Computed values

r2SCAN with a full core hole run on amorphous In-Zn oxide (In:Zn = 2:1), O atom (neighbours Zn at 1.94 Å (which has 4 O), Zn at 1.95 Å (4 O), In at 2.08 Å (5 O)), defect-free, quenched sample 7, 1 eV broadening, energy scale calibrated to ZnO's measured peak (remark: such values missed their lab check; a learned potential made the glass) finished: O K-edge onset energy (σ = 0.25 Mb) = 531.30 eV, intensity-weighted mean energy of the O K-edge absorption (528–548 eV) = 538.46 eV, energy position of peak 1 of 3 in the O K-edge X-ray absorption near-edge structure = 533.7 eV, O K-edge absorption peak energy (2nd of 3 peaks) = 538.4 eV, O K-edge absorption peak energy (3rd of 3 peaks) = 547.3 eV
PBEsol on rescaled r2SCAN geometries run on NbAs (I4₁md), unsupported (100) film with a thickness of 0.69 nm, made, 4 atomic layers, with 2.4 N atoms/nm² adsorbed in an ordered layer on the top face, 300 K, current along [010] (remark: not checked against measurements; functionals differ widely on its moments) finished: ballistic conductance per unit width at E − EF = -0.2 eV = 2.97 G₀/nm, ballistic conductance per unit width at E − EF = -0.1 eV = 3.14 G₀/nm, ballistic conductance per unit width at E − EF = +0.1 eV = 1.81 G₀/nm, ballistic conductance per unit width at E − EF = +0.2 eV = 1.75 G₀/nm
r2SCAN+rVV10 on rescaled rev-vdW-DF2 geometries run on O/Ti(0001), 1.9 O atoms/nm², most stable site (remark: the same calculation in rev-vdW-DF2 missed its lab check on pure metals; magnetic, but relaxed without spin) finished: formation energy of adsorbed O from H₂O(g) with H₂(g) as by-product (negative means exothermic) = -4.01 eV
DD-r2SCAN run on c-BN, nearest-neighbor Vac_B–Si_B pair, in its lowest form at each charge (remark: not checked against measurements) finished: (0/-) CTL above the VBM = 2.52 eV, shift per unit pressure of the (0/-1) defect level measured from the valence band edge, ET − EV = 2 meV/GPa, d(EC − ET)/dp, 0/-1 level = 1 meV/GPa
rev-vdW-DF2 run on a bilayer of PtSSe (Se-Pt-S from the bottom) on H-MoTe2 in AbA AbC stacking, sites lettered from the bottom, anions in capitals, strained to a common lattice (remark: not checked against measurements; sensitive to the choice of valence shells) finished: E − E(AbA BcA) = 93.36 meV per unit cell, interlayer distance between facing atomic planes = 3.963 Å
transition-state theory on r2SCAN+rVV10 run on (100)-oriented Si₀.₅Ge₀.₅ with a 2×1 surface whose dimer atoms each carry one H, etch step (*Ge)SiH3 + *Ge-H → *Ge + *Ge + SiH4(g) (SiH4 leaving, with a neighbour's H; once the site has reacted with 2 H2), at the Si that starts bonded to H at 1.48, H at 1.48, H at 1.49 and Ge at 2.39 Å, whose 2.39 Å bond breaks, 1.22 nm² cell (remark: this method missed its lab check on barriers; one random arrangement of the alloy) finished: log10(k/s⁻¹) for barrier crossing at 25 °C = -11.5, log10(k/s⁻¹) for barrier crossing at 250 °C = -0.6, log10(k/s⁻¹) for barrier crossing at 600 °C = 5.3
r2SCAN on HSE06 geometries run on monoclinic HfO₂, nearest-neighbor Y_Hf–Sc_Hf pair, charge -1, spin 1/2, about C1 symmetry, nucleus: O with 1 Sc at 2.15 Å and 2 Hf at 2.17 to 2.22 Å, with the most spin (remark: this charge is never the stable one; in a test radical the isotropic part was over 25% off the all-electron value) finished: isotropic hyperfine interaction with the oxygen-17 nucleus = -78.9 MHz, electron–nuclear dipolar coupling constant T for ¹⁷O (A∥ = A_iso + 2T) = -101 MHz
r2SCAN on r2SCAN+rVV10 geometries run on pristine TiN (100) facet, N atom (bonded to 2 C and Sn; N-C 1.44 Å, N-Sn 2.02 Å) of intact adsorbed Sn(NMe2)4, coverage 0.86 per nm² (remark: at best metastable, as a reacted form is lower; the hole is probably overscreened in this small cell; a charge-transfer final state, so the main line may lie higher) finished: QTAIM charge of N in the presence of the core hole, including the hole's charge = -1.19 e, increase in the adsorbate's Bader electron population with the core hole (an overestimate of the charge transfer) = 0.90
DFT (LDA) run on AbBcBbA BcCaCcB to AbBcBbA CaAbAaC sliding transition of a parallel MoGe₂N₄ bilayer, sites lettered from the bottom, anions in capitals (remark: not checked against measurements) finished: in-plane lattice parameter a constrained to the monolayer value = 2.979 Å, change in the electrostatic potential step (top vacuum minus bottom vacuum) = -239.3 mV, switchable P_2D (half the absolute change in vertical dipole per area) = 1.059 pC/m, sliding barrier ΔE = 14.04 meV per unit cell, sliding energy barrier per unit area = 1.828 meV Å⁻², maximum interlayer shear stress = 536 MPa
HSE06 on r2SCAN geometries run on a-GaZnO (Ga:Zn = 2:1), O atom (bonded to 2 Ga and 2 Zn at 1.87 to 2.23 Å), defect-free, quenched sample 7 (remark: such values missed their lab check; a learned potential made the glass) finished: C_Q (e²qQ/h) of ¹⁷O = -3.90 MHz
r2SCAN+rVV10 run on (0001)-oriented wurtzite AlN between short-circuited titanium-terminated TiN(111) electrodes, 8 cation planes thick, rock-salt TiN strained to fit the film, abrupt single-domain model, with 2/3 N added for each outermost cation at its top interface, polarized away from the top interface, at the interface that the polarization points toward (remark: not checked against measurements; an electrode reconstructed; the film reconstructed here) finished: interface distance d from the film's terminal cations to the electrode's first atomic layer = 2.26 Å, corrugation of the electrode plane nearest the film = 0.05 Å, net Bader charge on the half of the electrode adjacent to the interface = 4.66 e/nm², average Bader charge of the film's outermost N atoms = -2.41 e, largest outward offset of the film's N from its terminal cation layer = -0.60 Å
DFT (r2SCAN) run on O on N's site with added H near the interface of Al2O3 on GaN(0001), 4.1 Å into the GaN from interface 1, the Ga face, (0001), of GaN against Al2O3 (remark: one site in one model; the passivant doesn't stay bonded at the defect; its depth differs with its charge; not checked against measurements) finished: EB for H relative to H_i 5.1 Å into GaN (EF at GaN VBM, EB > 0 bound) = 0.39 eV, H binding energy, interstitial reference 5.1 Å into the GaN (positive = bound), EF at the GaN midgap = 0.39 eV
DFT (r2SCAN) run on Zn substituting for In, with H added, near the a-HfO₂/a-In₂O₃ interface, 3.1 Å into the amorphous In2O3 from interface 1 (remark: one site in one model; includes a wider rearrangement of the stack; its depth differs with its charge; not checked against measurements) finished: binding energy relative to interstitial H 4.9 Å into amorphous In₂O₃, bound positive, midgap Fermi level of amorphous In₂O₃ = 0.34 eV
DFT (r2SCAN) run on amorphous oxide with a metal composition of In:Ga:Zn = 1:3:2, O atom (bonded to 1 In and 2 Ga at 1.89 to 2.10 Å), defect-free, quenched sample 8 (remark: such values missed their lab check; a learned potential made the glass) finished: C_Q (e²qQ/h) of ¹⁷O = 2.89 MHz, EFG tensor asymmetry = 0.75
r2SCAN ΔSCF on r2SCAN+rVV10 geometries run on hydroxylated wurtzite ZnO(0001), with 5.6 bridging OH per nm², F atom (bonded to B, and to Zn of the surface; one of 2 alike) of intact adsorbed BF3, coverage 0.92 per nm² (remark: not checked against measurements; the slab has an unscreened polarization field; a bond of the surface opens) finished: ΔBE(F 1s) vs. F bonded to B in BF₃(g) = -5.47 eV, initial-state component of the F 1s binding energy shift with respect to F bound to B in gaseous BF₃ = -3.17 eV, F 1s core-level shift minus its initial-state part, relative to F bonded to B in gas-phase BF₃ = -2.30 eV
DD-RSH-CAM run on ordered GeSe₀.₂₅S₀.₇₅ (P1̄), Ta_Ge center, an ordered alloy, on the 2i site with 3 S neighbours at a mean 2.44 Å finished: minimum Ta–S interatomic distance in charge state 0 = 2.49 Å, magnitude of the Ta displacement from its lattice site for defect charge 0 = 0.79 Å, minimum Ta–S interatomic distance in charge state -1 = 2.46 Å, magnitude of the Ta displacement from its lattice site for defect charge -1 = 0.81 Å, minimum Ta–S interatomic distance in charge state -2 = 2.45 Å, magnitude of the Ta displacement from its lattice site for defect charge -2 = 0.84 Å
ωB97X-D3(BJ) run on gaseous VEt4⁺, triplet, rearranged, cation of: tetraethylvanadium finished: d_min(V–C) = 2.021 Å
r2SCAN+rVV10 run on NH₂/NH-terminated β-Si₃N₄(0001) (6.0 NH₂/nm², 6.0 NH/nm²), etch step (*N)2(*NH)Si(CF3) + HF(g) → (*N)2(*NH)SiF + CHF3(g) (HF replacing CF3), 1.50 nm² cell (remark: not checked against measurements) finished: initial-state adsorption energy Ead (negative for binding) = -0.77 eV, ΔE (separated reactants → separated products) = -1.75 eV, energy of the adsorbed products relative to the separated reactants = -2.07 eV, desorption energy of the gas-phase product = 0.33 eV
DFT (r2SCAN) run on wurtzite GaN (P63mc), interstitial Au, charge +1 (remark: such values missed their lab check) finished: N 1s binding-energy shift from the defect-free crystal in the initial-state approximation (average of 3 atoms 2.2 Å from the defect center) = 0.50 eV, N 1s initial-state CLS (binding-energy scale, perfect-crystal reference) of one atom at a distance of 2.7 Å from the defect centre = 0.19 eV, N 1s initial-state CLS (binding-energy scale, perfect-crystal reference) of one atom at a distance of 3.0 Å from the defect centre = 1.18 eV, N 1s binding-energy shift from the defect-free crystal in the initial-state approximation (average of 2 atoms 3.8 Å from the defect center) = 0.36 eV
r2SCAN on HSE06 geometries run on tetragonal SrTiO₃, Cr_Ti center, charge 0, spin 1, about C1 symmetry, nucleus: O with 1 Ti at 1.90 Å, 1 Cr at 1.99 Å and 3 Sr at 2.68 to 2.77 Å, 1.99 Å from the atom with the most spin (remark: some of the distortion may be the host's own; in a test radical the isotropic part was over 25% off the all-electron value) finished: isotropic hyperfine interaction with the oxygen-17 nucleus = 0.82 MHz, electron–nuclear dipolar coupling constant T for ¹⁷O (A∥ = A_iso + 2T) = -1.71 MHz
r2SCAN ΔSCF on r2SCAN+rVV10 geometries run on pristine Co(0001), Cl atom (in Cl4W; bonded to W, and to 2 Co of the surface; Cl-W 2.40 Å, Cl-surface Co 2.53 to 2.61 Å) of reacted WCl6 (split into Cl4W (on Co) and 2 × Cl (on Co)), coverage 1.19 per nm² (remark: its lab check passed, but had no case like this; other products may be lower) finished: Cl 2p3/2 core-level binding energy relative to EF (calibrated against one experimental peak) = 198.65 eV
ωB97M-V/SMD//B3LYP-D4 run on transition state 2 of the SiF₃-N(CH₃)₂ + OH⁻ reaction in aqueous solution (Si–N scission, cluster model of SiCN), 3 further explicit waters, etchant at 1 mol/L, associative path; at this point: H transfer finished: Wiberg bond index of the Si–N bond to the leaving group = 0.57, IAO charge on the central Si atom = 1.97 e, partial charge on the leaving nitrogen from intrinsic atomic orbital analysis = -0.59 e
r2SCAN-D4/SMD//B3LYP-D4 run on germanium–germanium bond cleavage of Ge(OH)₃–GeH₃ by acid hydrolysis with H₃O⁺ in water, modelling germanium, 3 further explicit waters, etchant at 1 mol/L, associative path (remark: this method missed its lab check; probably too high, as the hydronium must stay beside the bond) finished: complexation free energy at 25 °C (reactant complex minus separated reactants) = 14.5 kJ mol⁻¹, activation free energy ΔG‡ from the isolated reactants to TS1 at 25 °C (H transfer with formation of the Ge-O bond) = 38.2 kJ mol⁻¹, Gibbs free energy at 25 °C of adduct intermediate Int1 referenced to the infinitely separated reactants = 40.1 kJ mol⁻¹, G_rel of TS2 (Ge–Ge scission + 2 H transfers, 25 °C, zero at isolated reactants) = 195.0 kJ mol⁻¹, G_rel of intermediate 2 after bond scission and attachment of a new group to the center (25 °C, reference: separated reactants) = 190.4 kJ mol⁻¹, Gibbs free energy of the product complex relative to the separated reactants at 25 °C = 37.8 kJ mol⁻¹
harmonic transition-state theory on RPBE//rev-vdW-DF2 run on the reaction Ru(Me-amd)2(CO)2* → Ru(CH3NC(CH2)NCH3)(Me-amd)(CO)2* + H* on Ru(10-11), Me-amd: N,N'-dimethylacetamidinate finished: log10 γ at 300 °C, γ = reaction probability per gas-surface collision = -2.3
PBE0-D3(BJ)/SMD//B3LYP-D4 run on the aqueous cleavage of the Ge-O bond of Ge(OH)3-OSiH3 (a cluster model of SiGe's oxide) by acid hydrolysis with H3O⁺, 4 further explicit waters, etchant at 1 mol/L, associative path (remark: this method missed its lab check; probably too high, as the hydronium must stay beside the bond) finished: overall free-energy barrier ΔG‡ (25 °C, largest climb from the reactants or any earlier minimum) = 52.0 kJ mol⁻¹, log10 of the per-bond transition state theory rate in s⁻¹ at 25 °C in 1 M etchant = 3.7
PBE0-D3(BJ) on r2SCAN+rVV10 geometries run on vitreous Ta₃N₅, reaction Ta-N + NH3 → Ta-NH2 + H-N of one molecule with one Ta-N bond, at one 1.97 Å bond picked for a low transition state, with the attacked Ta bonded to 5 N, and the leaving N to 3 Ta at angles of 100° and 135° to the bond (remark: a learned potential made the glass) finished: calculated electronic gap of the cell at k = 0 before the gas molecule enters = 3.08 eV, calculated Eg (supercell, Γ, pre-reaction complex) = 2.75 eV
r2SCAN-D4//ωB97X-D3(BJ) run on gas-phase dissociative ionization e⁻ + Se(NMe2)2 → Se(NMe2) + NMe2⁺ (rearranged) + 2 e⁻ (remark: not checked against measurements) finished: thermodynamic threshold (T = 0 K) = 7.53 eV
transition-state theory on PBEsol run on adsorbed Sn monomer on Si(100)-(2×1) with one H at each end of every surface dimer (remark: the same calculation in r2SCAN+rVV10 missed its lab check on barriers; a lower route may have been missed; the prefactor is assumed, and may be tenfold off) finished: hop frequency per pathway in the easiest direction at 25 °C = 6.8e-09 s⁻¹, hop frequency per pathway in the easiest direction at 100 °C = 0.00014 s⁻¹, hop frequency per pathway in the easiest direction at 250 °C = 12 s⁻¹, hop frequency per pathway in the easiest direction at 400 °C = 7300 s⁻¹
harmonic transition-state theory on RPBE//rev-vdW-DF2 run on HCOOH* → COOH* + H* on Rh(211) at a MeCp precoverage of 1.7 nm⁻², 1.78 nm² cell (remark: the layer has a lower arrangement that the search missed; no saddle, as the path falls straight to the products) finished: log10(kf/s⁻¹) at 200 °C = 11.9, log10(kf/s⁻¹) at 300 °C = 12.0, log10(kf/s⁻¹) at 400 °C = 12.0, log10 of the site-normalized backward rate constant in s⁻¹ at unit coverages, 300 °C = 3.7
DFT (r2SCAN) run on amorphous In-Ga-Zn oxide (In:Ga:Zn = 3:2:1), In atom (with a share of the trapped electrons; neighbours O at 2.17, 2.18, 2.18 and 2.33 Å; nearest metal Ga at 2.68 Å; 1.81 Å from the defect) at an O vacancy (charge 0; the missing O was bonded to 1 In, 2 Ga and 1 Zn; nearest metals Ga at 1.8 Å, In at 1.8 Å, Zn at 2.5 Å, Ga at 2.5 Å and Ga at 3.5 Å) (remark: such values missed their lab check, which had only other elements; a learned potential made the glass) finished: indium-115 quadrupolar coupling C_Q = -216 MHz, EFG tensor asymmetry = 0.33
DFT (r2SCAN) run on Ni at the Σ11 (332)[1-10] symmetric tilt grain boundary in bcc Mo, one solute atom per 0.93 nm² (remark: this method missed its lab check) finished: lowest segregation energy, referenced to a substitutional site in bulk Mo (negative values favour segregation) = -1.54 eV
r2SCAN+rVV10 run on amorphous SiO₂ with 4.1 OH groups per square nanometer, reaction O-H* + O-Fe(C5H5)* → (O)2Fe* + CpH (later ligand exchange; following O-H* + FeCp2 → O-Fe(C5H5)* + CpH; the grafted Fe is bonded to one O and one OH of the surface), 1.45 nm² cell (remark: not checked against measurements; may be largely strain; one patch of a glass that a learned potential made; the path was followed in a higher electronic state) finished: ΔEr to the adsorbed product state, prior to desorption = -0.19 eV, product desorption energy = 1.55 eV